formula	system	functional	remark	lower limit of log10 r<sub>uptake</sub>(Cu(100)) − log10 r<sub>uptake</sub>(SiO<sub>2</sub>) at 250 °C	lower limit of log10 r<sub>uptake</sub>(Cu(100)) − log10 r<sub>uptake</sub>(SiO<sub>2</sub>) at 350 °C	upper bound on log10 of the uptake-rate ratio, Cu(100) to SiO<sub>2</sub>, at 250 °C	upper bound on log10 of the uptake-rate ratio, Cu(100) to SiO<sub>2</sub>, at 350 °C
pair of bare Cu(100) and, as its reference, amorphous SiO<sub>2</sub> with 4.1 OH/nm²	initial uptake of tetrakis(ethylmethylamido)hafnium with no inhibitor, precursor at 10 Pa	transition-state theory on rev-vdW-DF2//r²SCAN+rVV10 (no better than guessing on published processes)	this method missed its lab check on sticking probabilities; first steps on ideal surfaces, not a film's selectivity; one patch of a glass that a learned potential made; the limits are for a further step that takes 1 s or no time; the slab has a lower form; this approach missed its lab check on selectivity; uptake on SiO2 may be too high	-4.8	-5.7	-1.0	-2.4